Computed values

Crystal; Space group; Case; Functional; Remark; Result
gaseous MoCl2(NCMe)2⁻; -; quartet, anion of: bis(acetonitrile)dichloromolybdenum; r2SCAN-D4//ωB97X-D3(BJ); "the doublet is spin-contaminated, so the true gap may differ much; a ground state's spin is unsure; the ion is at best metastable"; electronic energy of the doublet relative to the quartet -0.25 eV
an extra Ir atom in fluorosilicate glass (SiOF) with 7% F; -; charge -1, mean over cells' lowest sites; r2SCAN; the glass is a bond-switching model; "Bader charge of Ir -0.74 e; net spin moment 0 μB"
monoclinic HfO2; P21/c; S incorporated on the O sublattice, oxygen site having 3 hafnium neighbours, mean distance 2.08 Å, excess of spin-up over spin-down worth 0 μB at charge +4 and 1 μB at charge +3, charge +3 relaxed to a metastable form; DD-r2SCAN; "it has rearranged away from the named sites; the same atoms are lower as another defect; a lower electronic state was found; one charge is never the lowest (negative U); such values missed their lab check"; emission width at 0 K (electron capture at charge +4) 0.48 eV
t-HfO2:Mg (P42/nmc) with 6.25% Mg on the cation sublattice and 3.12% charge-compensating V_O on the O sublattice; -; 0% biaxial strain relative to the polar phase's (001) plane, lowest-energy orientation for this phase, one Hf30Mg2O62 SQS cell; r2SCAN; "not checked against measurements; the tetragonal cell is distorted, and is tetragonal only on average"; "shortest edge of the pseudocubic cell 5.035 Å; middle edge of the pseudocubic cell 5.069 Å; longest edge of the pseudocubic cell 5.220 Å"
gaseous HfCl2I; -; name: dichloroiodohafnium; binary-encounter-Bethe (BEB) theory on Hartree-Fock orbitals with an ωB97M-V threshold; "not checked against measurements; Hartree-Fock's electronic state may differ from DFT's"; "total electron-impact ionization cross section at 50 eV 14.8 Å²; total electron-impact ionization cross section at 70 eV 15.0 Å²; total electron-impact ionization cross section at 100 eV 14.1 Å²; total electron-impact ionization cross section at 200 eV 10.7 Å²; total electron-impact ionization cross section at 500 eV 6.07 Å²; total electron-impact ionization cross section at 1000 eV 3.63 Å²"
wurtzite-type Al0.67Sc0.33N with gadolinium substituted on 2.08% of the cation sites; -; stress-free, Al31Sc16GdN48 SQS supercell, one configuration; PBEsol; -; longitudinal sound speed along c at open circuit 8.24 km/s
OH-covered a-SiO2 with 4.1 OH nm⁻²; -; "reaction O-SiMe(OMe)2* + H2O → O-SiMe(OH)(OMe)* + MeOH (co-reactant's ligand exchange; following O-H* + SiMe(OMe)3 → O-SiMe(OMe)2* + MeOH; the grafted Si is bonded to one O of the surface), slab model with a 1.45 nm² lateral cell"; transition-state theory on r2SCAN+rVV10; "this method missed its lab check on barriers; one patch of a glass that a learned potential made"; "log10 of the rate of crossing the barrier in s⁻¹ (from the gas at 1 Torr, per free site, 100 °C) -6.1; log10 of the rate of crossing the barrier in s⁻¹ (from the gas at 1 Torr, per free site, 200 °C) -4.6; log10 of the rate of crossing the barrier in s⁻¹ (from the gas at 1 Torr, per free site, 300 °C) -3.7; log10 of the rate of crossing the barrier in s⁻¹ (from the gas at 1 Torr, per free site, 400 °C) -3.0; log10 of the rate constant of crossing the barrier in s⁻¹ (from the adsorbed state, 100 °C) -2.0; log10 of the rate constant of crossing the barrier in s⁻¹ (from the adsorbed state, 200 °C) 0.8"
pristine surface of amorphous InGaZnO4; -; "surface Zn atom (bonded to 3 O, and to C of the adsorbate; 1.6 Å below the adsorbate-free surface's top heavy atom) beside intact adsorbed GaMe3, surface coverage 0.86 nm⁻²"; r2SCAN on r2SCAN+rVV10 geometries; "one small patch, and a learned potential made the glass; at best metastable, as a reacted form is lower"; "Bader charge of Zn (ground state) 1.25 e; Bader charge of Zn (with the core hole, counting its charge) 1.76 e"